Simulation summary

Within PBE0-D3(BJ)//ωB97X-D3(BJ), the gas-phase reaction SiBr2(OH)2 + H2O → SiBr(OH)3 + HBr (remark: the same calculation in ωB97M-V missed its lab check on activation energies; part of the path wasn't followed, so the barrier may be higher) is found to have an activation enthalpy at 298 K (from separated reactants, singlet path) of 43.1 kJ/mol.
monolayer NbOF2 in the NbOI2 structure (coherent P → −P switching at fixed lattice parameters, s the all-atom path length) was studied in r2SCAN+rVV10 (remark: not checked against measurements), where its polar displacement of the metals along the metal-oxygen chain axis at s = 0.77 Å equals -0.08 Å, its polar displacement of the metals along the metal-oxygen chain axis at s = 0.86 Å equals -0.08 Å and its polar displacement of the metals along the metal-oxygen chain axis at s = 0.94 Å equals -0.08 Å.
The point defect W_{Ga} in zinc-blende gallium monophosphide (space group F-43m) (charge +1, spin 1, about Td symmetry, nucleus: Ga with 4 P at 2.36 to 2.37 Å, 7.71 Å from the atom with the most spin, mean of 12 alike) was studied in HSE (remark: the isotropic part lacks core polarization), where its isotropic ⁶⁹Ga hyperfine coupling a equals 2.14 MHz and its axial ⁶⁹Ga hyperfine coupling b (A∥ = a + 2b) equals 0.19 MHz.
Within harmonic transition-state theory on RPBE//rev-vdW-DF2, the reaction SiH2Cl2* → SiH2Cl* + Cl* on Si-terminated NiSi2(111) precovered with 1.7 PF3 per nm² (1.15 nm² cell) (remark: any barrier to entering the layer is left out; only an estimate, as no saddle converged) is found to have a log10 of the reaction probability per collision from the gas (300 °C, if the layer doesn't block it) of -12.1.
Within ωB97M-V//ωB97X-D3(BJ), the gas-phase dissociation LaEt2(OH)⁻ → LaEt2⁻ (rearranged) + OH (remark: not checked against measurements) is found to have a dissociation energy at 0 K of 5.08 eV.
Within r2SCAN ΔSCF on r2SCAN+rVV10 geometries, a C atom (bonded to 3 H and N; C-N 1.45 Å) of intact adsorbed Zr(NEtMe)4 on hydroxylated monoclinic ZrO2(-111), with 4.5 bridging OH per nm² (coverage 0.75 per nm²) (remark: not checked against measurements; a bond of the surface opens) is found to have a core-level C 1s binding-energy shift (relative to C bonded to 3 H and N in gaseous Zr(NEtMe)4, a mean over 4 such atoms) of -0.34 eV, an initial-state part of the C 1s shift (relative to C bonded to 3 H and N in gaseous Zr(NEtMe)4, a mean over 4 such atoms) of 0.66 eV and a final-state (screening) part of the C 1s shift (relative to C bonded to 3 H and N in gaseous Zr(NEtMe)4, a mean over 4 such atoms) of -1.00 eV.
Within r²SCAN, Ge on C's site next to Mg on C's site in C (space group Fd-3m) (net spin 1 μB at charge -1 and 0 μB at charge -2) (remark: it has rearranged away from the named sites; the pair isn't bound at some charges; one charge would lose its carrier to a band) is found to have a mass-weighted displacement ΔQ between the charge states (-1/-2) of 0.85 amu^½ Å and a largest displacement of an atom between the charge states (-1/-2) of 0.10 Å.
The point defect Tc_{Al} in alpha-aluminum(III) oxide (space group R-3c) (charge -1, spin 1/2, about C3 symmetry, nucleus: O with 4 Al at 1.83 to 2.01 Å, 4.4 Å from the atom with the most spin, mean of 3 alike) was studied in DD-PBE0 on HSE06 geometries, where its isotropic ¹⁷O hyperfine coupling a equals -1.39 MHz, its axial ¹⁷O hyperfine coupling b (A∥ = a + 2b) equals -0.27 MHz, its quadrupole coupling eQVzz/h of ¹⁷O equals 2.17 MHz and its net spin on the atom (in its Voronoi cell) equals 0.001 electrons.
Within rev-vdW-DF2, the reaction SiH3CH3* → CH3* + SiH3* on Si-terminated tetragonal MoSi2(112) precovered with 19.4 Mo per nm² (1.24 nm² cell) (remark: not checked against measurements; an adsorbed state may be short-lived; it may split as it lands; the surface itself rearranges; the layer rearranges into a lower form than its reference) is found to have a reaction energy (each species adsorbed separately) of -1.29 eV.
Within r2SCAN+rVV10, a single W adatom on one pseudomorphic layer of Ru grown on Ta(110) (remark: this method missed its lab check on metal adatoms; a lower site may have been missed; the adatom is metastable, as it's lower once it enters or rearranges the surface; the adatom is partly embedded, or the surface buckles under it; the slab's magnetism may be an artefact; the clean slab's structure differs between functionals; the added element's arrangement is assumed) is found to have an adsorption energy from the free atom (negative if bound) of -7.147 eV.
a free-standing (101) film of 6 cation layers cut from polar orthorhombic (Pmn21) HfO2 (indexed on a 3.4 × 5.1 × 3.8 Å cell, with 2 H2O taken up on each face per 26 Å² cell, faces named by its polarization as cut) was studied in HSE06 on r2SCAN+rVV10 geometries (remark: not checked against measurements; the film left that phase as it relaxed, and what it became depends on the search; sensitive to the arrangement of H), where its vacuum level at the polarization's positive face minus that at its negative face equals 0.08 eV.
V_O + F near the interface of a-Al2O3 on a-SiO2 (1.2 Å deep in a-Al2O3, measured from interface 2) was studied in HSE (remark: one site in one model), where its net spin moment (charge state +1) equals 0.00 μB, its length of the F atom's shortest bond, to Si (charge state +1) equals 1.594 Å and its intrinsic atomic orbital (IAO) charge of the F atom (charge state +1) equals -0.50 e.
Within rev-vdW-DF2, the reaction CH2CHCH2* → CH2CHCH* + H* on Rh(100) (remark: not checked against measurements) is found to have a reaction energy (each species adsorbed separately) of -0.13 eV.
The (S_{Si}–v_{Si}) defect complex in 4H-carborundum (at the energy minimum of the migration path) was studied in HSE (remark: a rival form or path lies close; the supercell may bias an open shell's anisotropy; not checked against measurements), where its lowest principal value of the elastic dipole (positive if it expands the crystal) (charge +1, Fermi level at the valence band top) equals -32.5 eV, its middle principal value of the elastic dipole (positive if it expands the crystal) (charge +1, Fermi level at the valence band top) equals -8.5 eV and its highest principal value of the elastic dipole (positive if it expands the crystal) (charge +1, Fermi level at the valence band top) equals 0.0 eV.
An In atom (neighbours O at 2.18, 2.20, 2.22, 2.26 and 2.32 Å; H at 1.78 Å; nearest metal In at 3.08 Å; 1.78 Å from the defect) at interstitial H (charge -1; as H on metal; nearest metals In at 1.8 Å, In at 2.3 Å, In at 2.5 Å, In at 3.1 Å and In at 3.1 Å) in amorphous indium-zinc oxide (5:1 In:Zn) was studied in r2SCAN ΔSCF (remark: not checked against measurements; a learned potential made the glass; usually not the lowest form at this charge; includes a lasting rearrangement of the glass; without the cell's charged background, about 0.2 eV higher per unit of positive charge), where its core-level In 3d binding-energy shift (relative to its element's mean in the defect-free film) equals 0.07 eV.
Within ωB97X-D3(BJ), gaseous Ti(NMe2)3(O2CH)⁺ (doublet, cation of: tris(dimethylamido)(formato)titanium) is found to have a Hirshfeld charge on the Ti atom of 0.54 e, a least positive Hirshfeld charge on one dimethylamido ligand of 0.11 e, a most positive Hirshfeld charge on one dimethylamido ligand of 0.36 e, a Hirshfeld charge on the formato ligand of -0.12 e, a Hirshfeld spin population on the Ti atom of -0.06 and a lowest Hirshfeld spin population on one dimethylamido ligand of 0.01.